Simulation summary

rhombohedral tungsten(IV) sulfide by PBE0@PBE => calculated E_g^dir 3.089 eV; vs measured: smallest direct gap 2.06 eV (3R, 77 K, A exciton transition energy, exciton binding not added)
InGaO3 in P63/mmc, Sn substituting for Ga, 1 in 6 by PBE+D3 (remark: doubtful: it includes the strain energy of another functional's geometry) => energy of substitution 1.8 eV
tetragonal silicon(IV) sulfide(110) slab, 14.0 Å film by HSE06@PBE => ionization energy 7.5 eV
ZrGeO₄ (zirconium orthogermanate) in P2₁/c by vdW-DF-cx => calculated E_g 2.7 eV
PdZnAl₄ in I422, substitutional Cd impurity at the Zn site, 1 in 4 by DFT (LDA) => DOS within ~0.4 eV of E_F 0.350 states/eV per atom
Pt₂Pd₃ in Immm by EAM (force field) => softest optical mode frequency at q = 0 (negative if unstable) 67.01 cm^-1
Sc₃In₂N₅, (100)-oriented film, about 9 Å thick ({211} on the underlying cubic axes) by DFT-PBEsol => conduction band minimum below the vacuum level 3.6 eV
Pt₂GeSi in P4mm by DFT-PBE (remark: doubtful: it includes the strain energy of another functional's geometry) => ΔH_f -0.5 eV per atom